| formula | system | method | DOS near EF (about ±0.2 eV) [states/eV per atom] |
|---|---|---|---|
| rock-salt zirconium nitride(1 1 0) surface | 11.3 Å film | LDA (VWN) | 0.405 |